Computed values

formula	space group	system	method	result
γ-gallium selenide	R3m, No. 160	H interstitial (H_i), in the growth that favours it most	r²SCAN+rVV10 with HSE06 band edges	midgap formation energy 1.62 eV
ZnB4O7	Cmcm	(010) surface, ending in O over 2 B (out of B2O4), Zn, 4 O (out of B2O4) and 2 O, from the bulk band edges	r²SCAN	electron affinity χ 0.43 eV